Crystal & Symmetry & System & Functional & Remark & Electronic density of states near the Fermi level (within about 0.4 eV) [states/eV per atom] \\
\hline
Au6SnGe & Pmm2 & - & DFT (PBEsol) & - & 0.295 \\
TaNbN & No. 8 & - & DFT (PBEsol) & doubtful: the average over energy may be far from the value at the Fermi level itself, and can even change the other way & 0.386 \\
RuNiAl2 & No. 225 & neutral Ru vacancy, 32-atom cell & DFT (PBE) & - & 0.332 \\
HfZr5N6 & No. 10 & O at the N position (site 2 of 4), 1 in 12 & DFT (PBE) & - & 0.324 \\